formula	symmetry	method	remark	result
Sc3Ag2Al7	R-3m	r²SCAN	-	Sc 3d PDOS at EF (states/eV/Sc atom) 0.92; Ag 4d PDOS at EF (states/eV/Ag atom) 0.040; Al 3p PDOS at EF (states/eV/Al atom) 0.18
orthorhombic Mn₂Pt₅Zn	Pbam	r²SCAN	metallic, and in good metals electrons carry most of the heat	ratio of bulk modulus to shear modulus 2.55; longitudinal speed of sound 4.42 km s⁻¹; transverse sound velocity 2.24 km s⁻¹; average sound speed v_avg 2.51 km s⁻¹; TD 305 K; minimal lattice thermal conductivity (k_min) 0.82 W/(m K)
CaMgPt2Ga	I-4m2	r²SCAN	-	average Bader charge of Ca 1.46 e; average Bader charge of Mg 1.59 e; average Bader charge of Pt -1.67 e; average Bader charge of Ga 0.30 e
hexagonal Mg₃BN₃	P6₃/m	r²SCAN	-	Bader volume averaged over Mg sites 5.1 Å³; Bader volume averaged over B sites 2.4 Å³; Bader volume averaged over N sites 17.7 Å³